Calculated properties

When the band of the bend of OH bonded to Si (mixed with the Si-O stretch of OH bonded to Si; 2 modes per cell) at the reacting site before the step O-SiMe3* + MgCp2 → O-Mg(C5H5)* + Si(C5H5)Me3 (earlier: SiMe3(NMe2) binds at O-H and loses NMe2 as HNMe2) on Q³ α-cristobalite SiO$_{2}$(101) surface (4.9 SiOH nm⁻²) (1.6 nm² cell) is calculated with rev-vdW-DF2 (remark: such values missed their lab check in r2SCAN+rVV10), the intensity-weighted band centre (harmonic) is 879 cm-1.